crystal & space group & theory & remark & formation energy from the elements [eV/atom] & observed \\
\hline
Al$_{5}$AuZr & P4/mmm, no. 123 & r2SCAN-L & - & -0.29 & - \\
AsBiOSr$_{4}$ & I4mm, no. 107 & r2SCAN+D3(BJ)-ATM & - & -1.82 & - \\
gallium sesquioxide & R3m, no. 160 & r2SCAN & - & -2.03 & Ga2O3 (monoclinic, C2/m): formation enthalpy -1089.1 kJ/mol (298 K) \\
Zr3SSe3Te2 & P3m1 & r2SCAN+D3(BJ) & - & -1.45 & - \\
TaMoN2 & Pmn21 & LAK & doubtful: it includes the strain energy of another functional's geometry & -0.52 & - \\
LaRhPdAu & Pmmm & LDA & - & -0.63 & - \\
As$_{2}$CaCu$_{2}$La & P$\bar{3}$m1, no. 164 & r2SCAN+SOC & - & -1.01 & - \\
CuHf$_{3}$N$_{4}$ & Pm$\bar{3}$m, no. 221 & HSE06 & - & -1.29 & - \\
AlAu$_{2}$BSe$_{4}$ & I$\bar{4}$, no. 82 & r2SCAN & - & -0.27 & - \\
MoRuTaW & P4mm, no. 99 & MS0 & - & -0.13 & - \\
Ga$_{2}$InP$_{3}$ & Cc, no. 9 & LDA & doubtful: it includes the strain energy of another functional's geometry & -0.33 & - \\
Ag$_{3}$F$_{7}$Hf & Cm, no. 8 & r2SCAN & - & -2.50 & - \\
GeNiZr & P$\bar{6}$2m, no. 189 & LAK & doubtful: it includes the strain energy of another functional's geometry & -0.67 & - \\
Ca$_{2}$GaNRu & P4/mmm, no. 123 & vdW-DF3-opt1 & - & -0.64 & - \\
F$_{3}$KLi$_{2}$ & Immm, no. 71 & r2SCAN & - & -3.12 & - \\
S$_{3}$SeSn$_{2}$ & R$\bar{3}$m, no. 166 & PBEsol+D3(BJ) & - & -0.54 & - \\
Be2Ta & P6/mmm & RPA@r2SCAN & - & -0.22 & - \\
AuBa$_{2}$La & P4/mmm, no. 123 & AM05 & - & -0.18 & - \\
Ba$_{3}$Ca & Fm$\bar{3}$m, no. 225 & rMS-RPBEl & - & 0.03 & - \\
AlMg$_{6}$Sn & P4/mmm, no. 123 & PET-MAD-S 1.6 (machine-learned potential) & - & -0.08 & - \\
CuPt$_{8}$ & I4/mmm, no. 139 & PET-OMat-S (machine-learned potential) & - & -0.05 & - \\
HgRbS$_{2}$Tl & P2/c, no. 13 & r2SCAN+rVV10 & - & -0.68 & - \\
LaSi2NbO8 & I-4 & r2SCAN+rVV10 & - & -3.08 & - \\
Hf$_{3}$Rh$_{2}$Ta & P4/mmm, no. 123 & r2SCAN & - & -0.60 & - \\